La5As4Sb in Immm, neutral As vacancy (site 2 of 2), 50-atom cell by HSE => N(E) within ~0.4 eV of EF 0.169 states/eV per atom
GeLa₂Ni₂Si in P6̄m2, No. 187, cobalt incorporated on the nickel sublattice (CoNi) (next to 3 Ge), 1/8 substitution by HISS => N(E) within ~0.4 eV of EF 0.604 states/eV per atom
chromium aluminum phosphide Cr₆AlP in Pm3̄, No. 200, selenium incorporated on the phosphorus sublattice (SeP), 1/4 substitution by GGA-PBEsol => N(E) within ~0.4 eV of EF 0.712 states/eV per atom
lanthanum palladium gold germanide La₂PdAu₃Ge₄ in P4mm, No. 99, indium incorporated on the gold sublattice (InAu) (5-fold site), 1/12 substitution by GGA-PBEsol => N(E) within ~0.4 eV of EF 0.372 states/eV per atom